We ran DD-PBE0 on HSE06 geometries on La on Zr's site in HfZrO4 [Pc] (polar orthorhombic phase, Hf and Zr in alternate (001) planes, charge +2, spin 3/2, about C1 symmetry, nucleus: Hf with 7 O at 2.02 to 2.32 Å, 5.11 Å from the atom with the most spin) (remark: a lower, rearranged state exists; the ground state is unsure; the defect's images may have set the spin's place) and found that its local spin population from Voronoi analysis is -0.011 electrons. We ran scalar-relativistic PBE0 on an isolated system of one neutral chromium atom and one neutral xenon atom (lowest-energy electronic solution found, classical scattering integral over the repulsive part of the pair potential, energy as E_CM) (remark: not checked against measurements) and found that its diffusion cross section at 100 eV is 4.77 Å², its diffusion cross section at 300 eV is 2.90 Å², its diffusion cross section at 1000 eV is 1.50 Å² and its diffusion cross section at 3000 eV is 0.782 Å². We ran r²SCAN+rVV10 on the reaction Ti-O + H2O → Ti-OH + H-O of one molecule with one Ti-O bond in amorphous TiSi2O6 (at one 1.8 Å bond picked as typical, with the attacked Ti bonded to 5 O, and the leaving O to 1 Si and 1 Ti at an angle of 123° to the bond) (remark: barely checked against measurements; a learned potential made the glass; other bonds change too; probably about 0.2 eV too low, to judge by coupled cluster on molecules; the search is unsure in glasses with a metal; includes the molecule's move from another atom, where it may react more easily; the attacked bond doesn't fully break; a higher saddle may lie on the way) and found that its barrier height from the molecule's lowest-energy configuration adjacent to the bond is 1.18 eV. We ran ωB97X-D3(BJ) on gaseous MoF5Cl⁺ (doublet, cation of: chloropentafluoromolybdenum) and found that its shortest Mo–F bond length (central atom to ligand) is 1.752 Å, its longest centre–ligand distance r_max(Mo–F) is 1.786 Å, its distance between the molybdenum and chlorine atoms is 2.703 Å, its smallest angle between Mo–Cl and Mo–F bonds at the same Mo atom is 77 deg, its widest angle at molybdenum between Mo–Cl and Mo–F bonds is 180 deg and its smallest F–Mo–F bond angle is 88 deg.